Computed values

formula	system	functional	remark	oxygen-17 quadrupolar coupling C_Q [MHz]	quadrupolar asymmetry parameter η_Q
amorphous In-Ga-Zn oxide (In:Ga:Zn = 1:3:6)	O atom (bonded to 1 Ga and 3 Zn; 3.42 Å from the defect) at an O vacancy holding two H (charge 0; as two H on metals; the missing O was bonded to 1 Ga and 3 Zn; nearest metals Ga at 1.9 Å, Zn at 2.0 Å, Zn at 2.0 Å, Zn at 2.3 Å and Ga at 3.4 Å)	r²SCAN	such values missed their lab check; a learned potential made the glass	2.41	0.80